- baddeleyite-type hafnium dioxide, S<sub>O</sub>-Ta<sub>Hf</sub> associate, charge -1, spin 1, on the O site with 3 Hf at a mean 2.08 Å, about C1 symmetry, nucleus: S with 1 Ta at 2.33 Å, 3 Hf at 2.37 to 3.07 Å and 1 O at 2.68 Å, part of the defect, 2.33 Å from the atom with the most spin: PBEsol on HSE06 geometries (remark: the isotropic part lacks core polarization) isotropic component of the sulfur-33 hyperfine interaction -4.50 MHz, b(³³S) [A∥ = a + 2b] -0.61 MHz
- alpha-quartz SiO2 (space group P3221), Hf on Si's site next to S on O's site, charge -1, spin 1/2, about C1 symmetry, nucleus: S with 1 Si at 2.06 Å and 1 Hf at 2.42 Å, part of the defect, 2.42 Å from the atom with the most spin: HSE06 (remark: this charge is never the stable one; the isotropic part lacks core polarization) isotropic component of the sulfur-33 hyperfine interaction 11.2 MHz, b(³³S) [A∥ = a + 2b] 13.1 MHz